DFT results

Within r²SCAN molecular dynamics, the recoil ejection of O from the surface of fluorinated monoclinic-HfO2(001) slab with 7.6 bridging F atoms/nm² (O recoil of 16.74 eV, one trajectory, polar 50° from the outward normal, azimuth random among open directions, O 0.21 Å below the topmost atom with 2 bonds to surface Hf atoms, 1.06 nm² cell, 0 K) is found to have a kinetic energy of the oxygen atom's motion normal to the surface at 5.84 fs into the trajectory of 6.14 eV, a kinetic energy of the oxygen atom's motion normal to the surface at 12.24 fs into the trajectory of 4.12 eV, a kinetic energy of the oxygen atom's motion normal to the surface at 20.28 fs into the trajectory of 2.27 eV, a kinetic energy of the oxygen atom's motion normal to the surface at 32.16 fs into the trajectory of 1.09 eV, a kinetic energy of the oxygen atom's motion normal to the surface at 47.57 fs into the trajectory of 0.76 eV and a kinetic energy of the oxygen atom's motion normal to the surface at 63.66 fs into the trajectory of 0.70 eV.